According to r2SCAN, Ni12AlAs3 (space group P4/mmm) has a B_0 of 205 GPa.

At the PBEsol+DMFT level, Fe5PdNi6 (space group Cmmm) (-4.5% uniaxial strain along [100]) shows a largest persistent d-electron local moment in the paramagnet of 2.349 μ_B and a maximum instantaneous local moment of a d shell of 2.646 μ_B.

According to PBEsol, ScRhSnAl4 (space group P4/mmm) (+0.5% isotropic strain within the (100) plane) has a theoretical E_g of 0.00 eV.

At the PBEsol level, LaErCu2Si2 (space group P-3m1) shows a density of states within about 0.2 eV of the Fermi energy of 1.466 states/eV per atom, a spin polarization around the Fermi energy of -80.48 % and a maximum atom-resolved spin moment of 2.614 μ_B.

According to r2SCAN, Fr3RbCu4 (space group Pmmm) (same cell size and shape as Fr3RbAu4) has an isotropic shear modulus μ (Hill approximation) of 6.40 GPa, an aggregate Young's modulus Y (VRH) of 15.84 GPa, a ν_H of 0.237, a polycrystalline longitudinal sound velocity of 1.870 km s⁻¹, a polycrystalline shear wave velocity of 1.098 km s⁻¹ and a Debye temperature (elastic) of 106.5 K.

At the mTASK level, Cu3IrIn8 (space group Pm-3m) (pressure: 4.5 GPa) (remark: doubtful) shows a density of states within about 0.4 eV of the Fermi energy of 0.355 states/eV per atom.

According to PBEsol+DMFT, Rh2In3 (space group P-3m1) has a largest persistent d-electron local moment in the paramagnet of 0.053 μ_B, a maximum instantaneous local moment of a d shell of 1.133 μ_B and a QP mass enhancement of 1.083.

According to HSE12s, PuRh3 (space group Pm-3m) has a theoretical E_g of 0.00 eV. Experiment gives PuRh3 (Pm-3m) a band gap of 0 eV (AuCu3 type, metallic, no gap).

According to r2SCAN, Mo3RuIrPt (space group Amm2) (pressure: 12 GPa) has a maximum distance from Pt to its first-shell neighbors of 2.802 angstrom and a volume strain ε_V of -3.571 %.

At the optB88-vdW level, Sr6Pt2Au (space group P-31m) (+2.4% isotropic strain within the (0001) plane) shows an energy relative to the unstrained structure of 5.813 meV/atom and an average in-plane stress (tensile positive) of 0.943 GPa.

According to MACE-MPA-0+D3(BJ) (machine-learned potential), C14H8ClNO2 (space group P2_12_12_1) (pressure: 3 GPa) (remark: doubtful: it relaxed to a cell whose proportions differ from the given one's by over 8%) has a lowest optical-branch frequency at the BZ center (negative for an imaginary mode) of 21.01 cm-1.

According to LDA, MgMnPt2N (space group P4/mmm) (remark: not the ground state) has a total magnetic moment per atom of 0.42 μ_B/atom.

At the r2SCAN level, Sr2IrZn (space group P2_1/m) shows a theoretical E_g of 0.00 eV.

According to OFR2, ScHf2Ru9 (space group R-3m) (same cell size and shape as ScHf2Fe9) has a theoretical E_g of 0.00 eV.

At the PET-OMat-S (machine-learned potential) level, HfTi3CrC5 (space group R3m) shows a cell volume per atom of 10.3 Å^3/atom.

According to HSE06, Ni8AuAgSn2 (space group P3m1) has a cell volume per atom of 13.1 Å^3/atom.

According to HSE06, Ti2CrZn (space group P4/mmm) (remark: without LO-TO splitting) has a top zone-centre optical mode of 331 cm-1.

According to HSE06, Ba2RuFeO6 (space group Fm-3m) (remark: doubtful: it includes the strain energy of another functional's geometry) has a formation energy of -2.08 eV per atom.

At the r2SCAN level, Ta3Co4Ge4 (space group Immm) shows a crystal density of 11.82 g/cm3, an average nearest-neighbor distance of 2.409 angstrom, a length of lattice vector a of 3.750 angstrom, a length of lattice vector b of 6.464 angstrom, a lattice parameter c of 12.39 angstrom and a mean distance between the Ta site and its first-shell neighbors of 2.740 angstrom.

At the rMS-RPBEl level, K2NiF4-type Ca2SiO4 (space group I4/mmm) shows a theoretical smallest direct gap of 5.608 eV.

According to LDA, PbCdSn2Se4 (space group Fmmm) has a density of states within about 0.4 eV of the Fermi energy of 0.110 states/eV per atom.

According to r²SCAN+rVV10, W2S3Se (space group Cm) (+1.2% isotropic strain within the (100) plane) (remark: doubtful) has an electron effective mass of 0.47 mₑ.

At the PBEsol level, CaAuGa6 (space group P4/mmm) (pressure: 15 GPa) shows a cell volume per atom of 16.7 Å^3/atom.

According to CHGNet 0.3.0 (machine-learned potential), cesium hexafluoroiridate(IV) (space group Fm-3m) (+3% isotropic strain within the (111) plane) has an energy relative to the unstrained structure of 1.745 meV/atom and an average in-plane stress (tensile positive) of 0.405 GPa.

According to r2SCAN, Nb8Re (space group I4/mmm) (pressure: 12 GPa) has a density of states within about 0.2 eV of the Fermi energy of 1.008 states/eV per atom.

At the PET-OMat-S (machine-learned potential) level, NbIr2Co (space group Amm2) shows a lowest optical-branch frequency at the BZ center (negative for an imaginary mode) of 98.38 cm-1.

According to HSE06, MnFePd3Ni3 (space group C2/m) (remark: doubtful: the cell isn't fully relaxed) has a cell volume per atom of 13.8 Å^3/atom.

According to SG4, SnSc6Te10 (space group R-3m) (remark: doubtful: the gap is so narrow that the bands may be crossed or inverted) has a theoretical E_g of 0.09 eV.

According to rev-vdW-DF2, Hf2Zr2S5Te3 (space group Pm) has a density of states within about 0.4 eV of the Fermi energy of 0.188 states/eV per atom.

According to PBEsol, 1T-palladium ditelluride (-3% isotropic strain within the (10-10) plane) has a theoretical E_g of 0.00 eV. Experimentally, unstrained PdTe2 (C6, P-3m1) has a band gap of 0 eV (a metal, no gap).

According to PBEsol, Cu5AgP (space group P4/mmm) (+6.75% shear strain between [110] and [001]) has a density of states within about 0.2 eV of the Fermi energy of 0.343 states/eV per atom, an energy relative to the unstrained structure of 7.968 meV/atom and a stress in shear of 2.884 GPa.

At the LDA level, PbSiP2 (space group I-42d) shows a density of states within about 0.2 eV of the Fermi energy of 0.029 states/eV per atom.